Computed values

Within PET-OMat-S (machine-learned potential), the (1 1 0) CoMn surface (Pm-3m) (6.0 Å thick) is found to have a surface energy of 2.4 J/m2.
Within revPBE, an As substitutional on Se (As(Se)) (next to 3 Bi) in a sheet of Bi3SbSe3Te3 (on 1 of 6 sublattice sites) is found to have a work function of 5.3 eV.
An Al substitutional on Sn (Al(Sn)) (12-fold site) in Remeika phase Sn13Rh4Ca3 (on 1 of 26 sublattice sites) was studied in TPSS (remark: doubtful: it includes the strain energy of another functional's geometry), where its substitution energy equals 0.5 eV.
BiCo4Zr4Sb3 (P-43m) was studied in PBE, where its formation energy equals -0.7 eV/atom.
Within BLYP, the (10-10) wurtzite AlP surface (P6_3mc) (10.0 Å thick) is found to have an electron affinity of 3.5 eV.
Within revPBE, HfO2 (P42/nmc) is found to have a formation energy of -3.3 eV/atom. In experiments on HfO2 (phase not stated), the formation enthalpy is -1140 kJ/mol (293 K).
A Sb substitutional on W (Sb(W)) in WNbS4 (P-6m2) (on 1 of 4 sublattice sites) was studied in PBE+D3(BJ) (remark: doubtful), where its density of states within about 0.4 eV of the Fermi level equals 0.477 states/eV per atom.
the (0 0 1) rock-salt ZrC surface (14.1 Å thick) was studied in r2SCAN, where its density of states within about 0.2 eV of the Fermi level equals 0.119 states/eV per atom.
A neutral O vacancy (site 1 of 2) in LaYO3 (R32) (40-atom cell) was studied in PBEsol, where its calculated widest gap near the Fermi level equals 2.941 eV and its calculated gap between filled and empty levels equals 0.723 eV.
Within r2SCAN, α-MoB2 (P6/mmm) is found to have a density of states within about 0.2 eV of the Fermi level of 0.478 states/eV per atom and a mean Fermi velocity of 6.657 10⁵ m/s.
Within r2SCAN+D3(BJ), a two-dimensional structure of GeCrTe3 (R-3) (layer number N = 1) is found to have a net magnetic moment of 0.6 μB/atom.
Y3AlIn2N6 (P3m1) was studied in PBEsol, where its mean electron effective mass equals 0.19 m_e.
the (11-20) ZnCd3S2Se2 surface (R3m) (6.2 Å thick) was studied in PET-OMat-S (machine-learned potential), where its surface energy equals 0.3 J/m2.
A neutral B vacancy (V(B)) (site 2 of 2) in AlBN2 (P3m1) (-2% biaxial strain in the (0001) plane of the ordered structure, 32-atom supercell, referenced to the pure elements) was studied in PBE (remark: doubtful: it includes the strain energy of another functional's geometry), where its formation energy equals 6.8 eV.
Within PBE+D3(BJ), a (111) slab of InAg3 (approximately 10 Å thick) is found to have a work function of 4.4 eV.
Within SCAN, NiFe3B2 (Fmm2) (remark: doubtful: it includes the strain energy of another functional's geometry) is found to have a formation energy of -0.3 eV/atom.
The (101) surface of NaBi (P4/mmm) (11.3 Å film) was studied in r2SCAN+rVV10, where its work function equals 3.5 eV.
Within r2SCAN, TaVNb4N6 (P-62m) is found to have a density of 9.063 g/cm³, a mean distance to the nearest neighbour of 2.185 Å, a lattice constant a of 5.060 Å, a lattice constant c of 5.681 Å, a mean distance from Ta to its 6 nearest neighbours of 2.195 Å and a mean distance from V to its 6 nearest neighbours of 2.165 Å.
N substituting for O in AgAlO2 (P63/mmc) (1 in 16) was studied in PBEsol (remark: doubtful: the moment doesn't fit the electron count, so bands are partly filled on this k-mesh), where its net spin moment of the cell equals 0.688 μB and its largest spin moment on one atom equals 0.130 μB.
A neutral Ge-on-Si antisite (Ge(Si)) in Ge3SiO8 (C2/m) (supercell size: 48 atoms) was studied in PBE+D3(BJ), where its calculated widest gap near the Fermi level equals 2.277 eV and its calculated gap between filled and empty levels equals 2.277 eV.
Within r2SCAN, Al5InN6 (Cm) is found to have a calculated widest gap near the Fermi level of 3.162 eV and a calculated gap between filled and empty levels of 3.162 eV.
Within r2SCAN, a neutral Ge vacancy (site 6 of 12) in SnPbSi10Ge12 (P1) (24-atom cell) is found to have a mean outward shift of the defect site's first shell of neighbours of -0.481 Å and a largest shift of a host atom of 1.954 Å.
An Al substitutional on Si (Al(Si)) (next to 2 Mo, 5 Si and 3 W) in MoWSi4 (P2_1/m) (on 1 of 16 sublattice sites) was studied in revPBE (remark: doubtful: it includes the strain energy of another functional's geometry), where its substitution energy equals 0.1 eV.
Within PBEsol, the (0001) AgLi2P surface (P6_3/mmc) (15.2 Å thick) is found to have a mean distance to the nearest neighbour of 2.498 Å, a distance between the film's outermost nuclei of 13.78 Å and a shortest distance between two atoms of 2.472 Å.